DFT results

monoclinic hafnium oxide in #14, Mg_Hf–Ti_Hf pair, charge -1, spin 1/2, about C1 symmetry, nucleus: Hf with 7 O at 2.03 to 2.23 Å, 2.17 Å from the atom with the most spin by DD-PBE0 on HSE06 geometries (remark: this charge is never the stable one; the isotropic part lacks core polarization) → isotropic hyperfine coupling constant of ¹⁷⁷Hf -18.4 MHz, ¹⁷⁷Hf anisotropic hyperfine parameter b (A∥ = a + 2b) -0.80 MHz